Computed values

BN (space group F-43m), C on N's site next to a vacancy of B, charge -1, spin 1/2, about Cs symmetry, nucleus: B with 4 N at 1.50 to 1.58 Å, 1.5 Å from the atom with the most spin, mean of 2 alike; r²SCAN on HSE06 geometries; nuclear quadrupole coupling constant of ¹¹B: -0.69 MHz; spin density integrated over the atom's Voronoi cell: -0.007 electrons